Computed values

According to rev-vdW-DF2, IrH(PF$_{3}$)$_{4}$ adsorbed on Ir(111) with an P precoverage of 5.0 nm⁻² (1.61 nm² surface supercell) has a d$_{max}$(Ir-P) within the adsorbate of 2.25 Å, a d$_{max}$(F-P) within the adsorbate of 1.58 Å and a d(Ir–H) in the adsorbate of 1.64 Å.